First-principles data

TlAuI₄ (No. 14)
functional: rev-vdW-DF2
minimum first-shell distance around I: 2.662 Å
longest I–neighbour distance in the first coordination sphere: 2.696 Å

TiHfI₈ (No. 3)
functional: PBE+D3(BJ)
minimum first-shell distance around I: 2.583 Å
longest I–neighbour distance in the first coordination sphere: 2.986 Å

β-BiI
functional: r²SCAN+D3(BJ)
minimum first-shell distance around I: 3.110 Å
longest I–neighbour distance in the first coordination sphere: 3.124 Å

Cs₂Ge₂Br₃I₃ (No. 8), -3.6% equibiaxial strain in (001), other strain components zero
functional: PBEsol
remark: doubtful
minimum first-shell distance around I: 2.767 Å